Computed values

Crystal	Case	Functional	Remark	Vertical CTL from q = +1 to q = +2 with respect to the GaN VBM [eV]	E_relax after vertical transition (+1 → +2) [eV]	Offset ΔQ of the potential energy minima in the configuration coordinate diagram, +2/+1 [amu^½ Å]
O vacancy near the interface of SiO2 on the polar faces of GaN	2.7 Å into amorphous SiO2 from interface 2 (N face, (000-1), of GaN), site bonded to 2 Si	HSE	one site in one model; one charge is only metastable; not converged with the cell's size; this method missed its lab check; includes rebonding	0.45	3.52	12.2